Simulation summary

compound, space group, case, method, remark, result
Nb4MnCrB4, No. 83, -, MACE-MPA-0 (machine-learned potential), -, c44 210.5 GPa; Poisson's ratio (Voigt–Reuss–Hill average) 0.257; polycrystalline P-wave velocity 8.292 km s⁻¹; transverse acoustic velocity vT in polycrystalline form 4.744 km s⁻¹; Debye temperature from elastic constants 695.9 K
Hf3SSeTe4, No. 156, at 8 GPa, MN15-L, -, average DOS within approximately ±0.2 eV of the Fermi level 0.247 states/eV per atom
SrRuFeO6, No. 163, -, DFT-r2SCAN, -, electron effective mass m* 2.92 m0
SrRhIrGe2, No. 119, -, DFT-r2SCAN, -, calculated Eg 0.0 eV
Sn2Ge2Si3, R3m, -, MS2, -, calculated Eg 0.0 eV
NiAs-type AlP, No. 194, -1.5% biaxial strain parallel to (11-20), MN15-L, -, average DOS within approximately ±0.2 eV of the Fermi level 0.069 states/eV per atom
V2OF5, No. 5, -2.4% biaxial strain parallel to (001), DFT-r2SCAN, -, cell length a 8.500 Å; b 5.028 Å; c 5.323 Å; mass density 3.703 g/cm3; mean nearest-neighbor separation 1.865 Å; min. F–1NN distance 1.925 Å
Nb2CoSb, No. 11, -, DFT-HSE06, -, average DOS within approximately ±0.2 eV of the Fermi level 0.287 states/eV per atom; spin polarization near the Fermi level 3.93 %; maximum spin magnetic moment on a single atom 1.841 Bohr magnetons
ZnIn2SnSb4, No. 25, -, DFT-PBEsol, -, calculated Eg 0.0 eV
BaGa2GeO6, No. 146, "R3 ordering, 67% unlike pairs", WC, doubtful: it includes the strain energy of another functional's geometry, "E_rel (reference: R-3 ordering, 67% unlike pairs) 2.505 meV atom⁻¹"
IrCo5Ag2, No. 38, uniaxial strain ε = +1% along [001], HISS, -, calculated Eg 0.0 eV
CuCPS, No. 8, -, v2-sregTM, -, calculated Eg 0.0 eV